Task: estimate the rev-vdW-DF2 result for an ordered monolayer of the thiol C12H23F3S (R-SH → RS* + H*, R = 12,12,12-trifluorododecyl, H* on a surface anion) on bare monoclinic WO3(001) (3.69 molecules per nm², 2 per cell) (remark: protons moved, so the layer isn't quite the equation's product).
Answer: number of gauche defects in the tails 0 per cell, average number of bonds to the surface 1 per molecule and mean molecule–substrate sulfur–tungsten bond distance 2.85 Å

Task: estimate the HSE result for an Ir-on-Ga substitution (Ir_Ga) in CuAu-I ordered InGaAs2 (spin magnetic moments of 1 and 2 μB in charge states +1 and 0, respectively) (remark: the spin is unsure; such values missed their lab check).
Answer: Franck–Condon relaxation energy in charge state +1 after a vertical transition from charge state 0 0.15 eV, Huang-Rhys parameter for charge state +1, from the relaxed geometry of charge state 0 12, effective harmonic phonon energy of the q = +1 potential energy curve in the +1/0 configuration coordinate diagram 11 meV, Franck–Condon relaxation energy in charge state 0 after a vertical transition from charge state +1 0.15 eV, Huang-Rhys parameter for charge state 0, from the relaxed geometry of charge state +1 12 and effective harmonic phonon energy of the q = 0 potential energy curve in the +1/0 configuration coordinate diagram 12 meV

Task: estimate the PBEsol on HSE06 geometries result for the H-C pair (H_i–C_N) in 2H-aluminium nitride (charge -1, spin 1/2, about Cs symmetry, nucleus: Al with 3 N at 1.90 to 1.92 Å and 1 C at 1.92 Å, 3.64 Å from the atom with the most spin) (remark: this charge is never the stable one; the isotropic part lacks core polarization).
Answer: isotropic hyperfine parameter a for ²⁷Al 164 MHz and ²⁷Al dipolar hyperfine coupling b (A∥ = a_iso + 2b) 11.0 MHz

Q: What does r2SCAN-D4/SMD//B3LYP-D4 give for the aqueous reaction HF + GaCl2(AsH2)(H2O) → AsH3 + GaFCl2(H2O) (undissociated molecules at 1 mol/L in pure water, no explicit solvent) (remark: checked against only a few measurements; the continuum hydrates HF too weakly)?
A: The reaction free energy at 25 °C is -34.3 kJ mol⁻¹.

Task: estimate the RPBE//rev-vdW-DF2 result for surface-bound SiCl2N(CH3)2 on silicon-terminated tetragonal MoSi2(112) (remark: the same calculation in rev-vdW-DF2 missed its lab check).
Answer: formation energy referenced to gas-phase CH4, NH3, SiH4, HCl and H2 0.18 eV

Task: estimate the HSE06-D3(BJ)//r2SCAN+rVV10 result for the etch reaction ZrO2(s) + 4 HCOOH(g) → Zr(HCOO)4(g) + 2 H2O(g) of crystalline ZrO2 in P21/c (remark: only r2SCAN+rVV10 has a lab check's verdict).
Answer: total reaction energy per atom removed 1.06 eV

Q: What does transition-state theory on RPBE//r2SCAN+rVV10 give for the reaction O-H* + O-Hf(OH)3* → (O)2Hf(OH)2* + H2O (condensation; following O-H* + HfCl4 → O-HfCl3* + HCl and then O-HfCl3* + H2O → O-HfCl2(OH)* + HCl and then O-HfCl2(OH)* + H2O → O-HfCl(OH)2* + HCl and then O-HfCl(OH)2* + H2O → O-Hf(OH)3* + HCl; the grafted Hf is bonded to one O and one OH of the surface) on amorphous SiO2 surface bearing 4.1 OH groups per nm² (1.45 nm² surface cell) (remark: not checked against measurements; may be largely strain; one patch of a glass that a learned potential made; the products lie above the transition state)?
A: The log10[k(100 °C)/s⁻¹] is 2.7, the log10[k(200 °C)/s⁻¹] is 4.7, the log10[k(300 °C)/s⁻¹] is 5.9 and the log10[k(400 °C)/s⁻¹] is 6.8.

Q: What does r2SCAN + Boltzmann transport give for niobium tin carbide MAX phase (remark: this method missed its lab check)?
A: The phonon-limited electrical resistivity along a at 673 K is 36.0 micro-ohm cm, the electrical resistivity due to phonon scattering at 673 K, current along c is 77.2 micro-ohm cm and the directionally averaged electron-phonon resistivity at 673 K is 43.8 micro-ohm cm.

Q: What does RPBE give for L12 TiRh3 (remark: not checked against measurements)?
A: The EPC constant λ is 0.426, the transport electron-phonon coupling constant λtr is 0.435 and the logarithmically averaged phonon energy ħω_log is 19.2 meV.

Q: What does DD-RSH-CAM give for C at an interstitial site (C_i) in c-boron monophosphide (remark: a lower state may be missing; this method missed its lab check on levels)?
A: The zero-phonon line energy E_ZPL for capture of a hole by the defect with charge 0 is 0.98 eV.

Task: estimate the r²SCAN result for Ni on Al's site in Al3Ni in Pnma (the 8d Al site).
Answer: relaxation volume V_rel calculated with a supercell of 192 lattice sites -5.2 Å3, distance from the point-defect atom to the closest nickel atom 2.50 Å, off-center displacement of the Ni defect atom 0.13 Å and Q_Bader(Ni), defect atom -1.07 e

Task: estimate the r2SCAN+rVV10 result for a freestanding (101)-oriented ZrO2 thin film 10 cation layers thick, cut from the ferroelectric orthorhombic Pca2_1 phase (uncapped clean surfaces, c-axis polar, sides named for the polarization inherited from the bulk on cutting) (remark: not checked against measurements; the film left that phase as it relaxed, and what it became depends on the search).
Answer: mean d(M–O_2c) at the P⁻ surface 2.01 Å, avg. O Bader charge (bound to 2 cations, negative polar face) -1.26 e, mean d(M–O_3c) at the P⁻ surface 2.12 Å and avg. O Bader charge (bound to 3 cations, negative polar face) -1.32 e

Task: estimate the transition-state theory on optB88-vdW//r2SCAN+rVV10 result for the reaction O-H* + HfCl4 → O-HfCl3* + HCl at a full inhibitor layer of ethanol (bound by EtOH + OH* → C2H5O* + H2O; 5.4 per nm²) on a-Al2O3 with an OH site density of 7.2 sites/nm² (1.11 nm² surface unit cell, gas-phase pressure of 10 Pa) (remark: not checked against measurements; one patch of a glass that a learned potential made; the slab has a lower form; with estimated vibrations).
Answer: log10 of the net rate per site in s⁻¹ at 150 °C, ignoring competing reactions -1.0, log10 of the net rate per site in s⁻¹ at 250 °C, ignoring competing reactions -0.8 and log10 of the net rate per site in s⁻¹ at 350 °C, ignoring competing reactions -0.7

Q: What does ωB97M-V//ωB97X-D3(BJ) give for gaseous TiF2(NMe2) (name: (dimethylamido)difluorotitanium) (remark: not checked against measurements; a ground state's spin is unsure)?
A: The electron affinity (adiabatic) is 0.51 eV and the first VDE of the corresponding monoanion is 1.20 eV.

Task: estimate the GGA-PBEsol result for a single F adatom on Ti(0001) (remark: the program warned about an electronic state).
Answer: dTS(ad–Ti), shortest, lowest-barrier hop 2.00 Å, saddle-point height over the outermost atom of the clean surface, lowest-energy hopping path 1.40 Å and absolute Hirshfeld spin moment of the adatom at the saddle point of the easiest hop 0.00 Bohr magnetons

Q: What does r2SCAN+rVV10 give for the reaction O-[C4H12NSi]* + HfCl4 → O-HfCl3* + [C4H12NSi]Cl at a full inhibitor layer of bis(dimethylamino)dimethylsilane (bound by SiMe2(NMe2)2 + H* → SiC4H12N* + C2H7N; 1.4 per nm²), less one molecule per cell, on Cu2O(100) with 5.6 bridging OH per nm² (a model of copper's native oxide) (1.43 nm² cell)?
A: The Bader partial charge on the reacting Hf atom in the transition-state structure is 2.51 e.

Q: What does GGA-PBEsol give for perovskite CaTiO3 with 1 Sc for Ti and 1 F for O in 8 formula units (lowest arrangement found, stress-free, space group P1, pseudocubic axes a ≤ b ≤ c, single domain at 0 K and fixed strain) (remark: the same calculation in r2SCAN+rVV10 missed its lab check; functionals disagree on how polar it is; the cell is polar, so this may be a frozen ferroelectric's response; r2SCAN+rVV10 overestimates undoped CaTiO3's permittivity)?
A: The lowest principal static k-value is 98.3, the intermediate principal component of the diagonalized static dielectric tensor is 142 and the static dielectric constant κ along the highest-permittivity principal axis is 225.

Task: estimate the r2SCAN on r2SCAN+rVV10 geometries result for the adsorbed product of the step N-H* + Si2Cl6 → N-Si(SiCl3)Cl2* + HCl (SiCl3 = trichlorosilyl) on β-Si3N4(0001) with 6.0 NH2 and 6.0 NH per nm² (coverage 0.67 per nm²) (remark: the product may have lower forms).
Answer: ΔE_vac (adsorbate-covered minus adsorbate-free surface) 0.73 eV

Q: What does transition-state theory with Eckart tunneling on CCSD(T)//ωB97X-D3(BJ) give for the gas-phase oxygen transfer MoO2F2 + CO → MoOF2 + CO2 (remark: the same calculation in ωB97M-V missed its lab check on rates; needs a change of spin, so may be far slower; its basis overbinds saddles with such heavy atoms, so the barrier is probably too low)?
A: The common logarithm of the limiting high-pressure second-order rate constant in cm³/(molecule·s) at 100 °C via the singlet pathway is -32.2, the common logarithm of the limiting high-pressure second-order rate constant in cm³/(molecule·s) at 200 °C via the singlet pathway is -28.2, the common logarithm of the limiting high-pressure second-order rate constant in cm³/(molecule·s) at 300 °C via the singlet pathway is -25.6 and the common logarithm of the limiting high-pressure second-order rate constant in cm³/(molecule·s) at 400 °C via the singlet pathway is -23.7.

Q: What does r²SCAN give for an O atom (bonded to 3 In and 1 Zn; 2.73 Å from the defect) at an O vacancy holding two H (charge +2; as one H on metal and a hydroxyl; the missing O was bonded to 3 In; nearest metals In at 2.0 Å, In at 2.1 Å, In at 2.3 Å, Zn at 3.1 Å and In at 3.2 Å) in InGaZnO4 with an amorphous structure (remark: not checked against measurements; a learned potential made the glass; without the cell's charged background, about 0.2 eV higher per unit of positive charge; with the core hole its sign may differ)?
A: The ΔEB(O 1s, initial state) with respect to the pristine-film O average is 0.16 eV and the O 1s binding energy shift in the initial-state approximation, relative to the same atom without the defect is 0.05 eV.

Task: estimate the ωB97M-V/SMD//B3LYP-D4 with 12 explicit outer waters result for the aqueous equilibrium [AgI(H2O)] + I⁻ ⇌ [AgI2(H2O)]⁻ (remark: this method missed its lab check; the method's mean absolute error on like measurements is 1.8 log units).
Answer: log10 of the complex formation constant at 25 °C 6.0 and standard free energy of reaction (ΔG°_r, 25 °C) -34.1 kJ mol⁻¹

Task: estimate the binary-encounter-Bethe (BEB) theory on Hartree-Fock orbitals with an ωB97M-V threshold result for gaseous SbPhCl2 (name: dichloro(phenyl)antimony) (remark: not checked against measurements).
Answer: total electron impact ionisation cross-section at 10 eV 0.131 Å², total electron impact ionisation cross-section at 12 eV 1.10 Å², total electron impact ionisation cross-section at 15 eV 3.62 Å², total electron impact ionisation cross-section at 20 eV 8.60 Å², total electron impact ionisation cross-section at 30 eV 15.6 Å² and total electron impact ionisation cross-section at 50 eV 21.2 Å²

Q: What does r2SCAN ΔSCF on r2SCAN+rVV10 geometries give for a surface Pt atom (bonded to 9 Pt, and to Cl of the adsorbate; level with the adsorbate-free surface's top heavy atom; one of 4 alike) beside the adsorbed product of the step HfCl4 → HfCl3* + Cl* on bare Pt(111) (coverage 0.94 per nm²) (remark: its lab check passed, but had no case like this; the program warned about the relaxation's electronic state; the product may have lower forms)?
A: The Fermi-referenced Pt 4f7/2 XPS binding energy calibrated to a single measured peak is 70.95 eV, the Pt 4f7/2 binding energy shift relative to the substrate peak is -0.11 eV, the initial-state part of BE(Pt 4f7/2) − BE(substrate Pt 4f7/2) is -0.24 eV and the relaxation contribution to the Pt 4f7/2 chemical shift with respect to the substrate peak is 0.13 eV.

Q: What does transition-state theory on r2SCAN+rVV10 give for hexamethyldisilazane adsorbed on clean TiN(100) surface (1.16 nm² supercell) (remark: not checked against measurements)?
A: The Arrhenius activation energy for molecular desorption (250 °C) is 0.91 eV, the base-10 logarithm of the Arrhenius A factor for non-dissociative desorption in s⁻¹ at 250 °C is 18.7, the base-10 logarithm of the rate constant for desorption of the intact molecule in s⁻¹ at 150 °C is 7.8, the base-10 logarithm of the rate constant for desorption of the intact molecule in s⁻¹ at 250 °C is 9.9, the base-10 logarithm of the rate constant for desorption of the intact molecule in s⁻¹ at 350 °C is 11.3 and the base-10 logarithm of the rate constant for desorption of the intact molecule in s⁻¹ at 450 °C is 12.3.